According to ωB97X-D3(BJ), gaseous HfCpBr2 (name: dibromo(cyclopentadienyl)hafnium) has a shortest Hf-C distance (center to ligand) of 2.427 Å, a longest Hf-C distance (center to ligand) of 2.486 Å, a Hf-Br distance (center to ligand) of 2.502 Å, a Br-Hf-Br angle of 116 degrees, a smallest Br-Hf-Cp angle of 120 degrees and a largest Br-Hf-Cp angle of 124 degrees.
At the ωB97X-D3(BJ) level, gaseous Hf(EtCp)(NMe2)2 (name: bis(dimethylamido)(ethylcyclopentadienyl)hafnium) shows a shortest Hf-C distance (center to ligand) of 2.466 Å, a longest Hf-C distance (center to ligand) of 2.532 Å, a shortest Hf-N distance (center to ligand) of 2.047 Å, a longest Hf-N distance (center to ligand) of 2.062 Å, a smallest EtCp-Hf-N angle of 116 degrees and a largest EtCp-Hf-N angle of 128 degrees.
According to ωB97X-D3(BJ), gaseous HfCp2H2⁺ (doublet, rearranged, cation of: bis(cyclopentadienyl)dihydridohafnium) has a shortest Hf-C distance of 2.413 Å and a shortest Hf-H distance of 2.058 Å.
At the ωB97X-D3(BJ) level, gaseous HfCpMe2⁺ (singlet, cation of: (cyclopentadienyl)dimethylhafnium) shows a shortest Hf-C distance (center to ligand) of 2.167 Å, a longest Hf-C distance (center to ligand) of 2.471 Å, a C-Hf-C angle of 102 degrees and a C-Hf-Cp angle of 113 degrees.
At the ωB97X-D3(BJ) level, gaseous HfCp(NH2)3⁻ (doublet, anion of: triamido(cyclopentadienyl)hafnium) (remark: the ion is at best metastable) shows a shortest Hf-C distance (center to ligand) of 2.526 Å, a longest Hf-C distance (center to ligand) of 2.618 Å, a shortest Hf-N distance (center to ligand) of 2.132 Å, a longest Hf-N distance (center to ligand) of 2.139 Å, a smallest Cp-Hf-N angle of 102 degrees and a largest Cp-Hf-N angle of 169 degrees.